{"formula": "chalcopyrite CuBSe2", "sg": "I-42d", "case": "at 6 GPa", "xc": "PBEsol", "m_h* (harmonic average over directions) [m0]": 0.332}
{"formula": "urea phase IV (CH₄N₂O)", "case": "at 2 GPa", "xc": "PBEsol+D3", "m_h* (harmonic average over directions) [m0]": 3.073}
{"formula": "C₄H₂₀Cl₆Ir₂O₆", "sg": "P1̄", "xc": "rev-vdW-DF2", "remark": "doubtful", "m_h* (harmonic average over directions) [m0]": 7.659}
{"formula": "CdCN₂ (cadmium cyanamide)", "sg": "R3̄m", "xc": "HSE06", "remark": "doubtful", "m_h* (harmonic average over directions) [m0]": 0.691}
{"formula": "GeSi5", "sg": "P2/c", "xc": "PBEsol", "m_h* (harmonic average over directions) [m0]": 0.200}
{"formula": "C4H4GaI3N2", "sg": "P-1", "xc": "optPBE-vdW", "remark": "doubtful", "m_h* (harmonic average over directions) [m0]": 2.245}
{"formula": "InSeBr (indium selenide bromide)", "sg": "P3m1", "xc": "HSEsol", "remark": "doubtful", "m_h* (harmonic average over directions) [m0]": 0.472}
{"formula": "In₂CN₂O₂", "sg": "P6₃/mmc", "xc": "SCAN", "remark": "doubtful", "m_h* (harmonic average over directions) [m0]": 1.399}
{"formula": "Rb₂K₂ZnP₂", "sg": "R3̄m", "xc": "r2SCAN", "remark": "doubtful", "m_h* (harmonic average over directions) [m0]": 2.295}
{"formula": "CH₃Cl₃Sn", "sg": "Pnma", "case": "+1.2% shear strain between [001] and [010]", "xc": "rVV10", "remark": "doubtful", "m_h* (harmonic average over directions) [m0]": 1.352}
{"formula": "InAlSb₂", "sg": "R3m", "case": "+2% biaxial strain in the (0001) plane, other dimensions held", "xc": "mBJ", "m_h* (harmonic average over directions) [m0]": 0.130}
{"formula": "Ag2HgSiS3Se", "sg": "Cm", "xc": "PBEsol", "m_h* (harmonic average over directions) [m0]": 0.916, "isotropic shear modulus μ (Hill approximation) [GPa]": 16.67, "VRH Young's modulus [GPa]": 45.64, "ν_VRH": 0.369, "aggregate compressional wave velocity V_P [km s⁻¹]": 3.741}
{"formula": "CaBi₂O₆", "sg": "P3̄1m", "case": "+1% biaxial strain in the (10-10) plane, other dimensions held", "xc": "TM", "m_h* (harmonic average over directions) [m0]": 3.809}
{"formula": "LiNO3", "sg": "R-3c", "case": "+1.5% uniaxial strain along [1-100]", "xc": "SCAN", "remark": "doubtful", "m_h* (harmonic average over directions) [m0]": 3.608}
{"formula": "Ga₅AlP₅As", "sg": "P3m1", "xc": "r2SCAN", "m_h* (harmonic average over directions) [m0]": 0.275}
{"formula": "C₅H₁₂N₂S", "sg": "P2₁/c", "case": "at 2 GPa", "xc": "MS0", "m_h* (harmonic average over directions) [m0]": 3.242}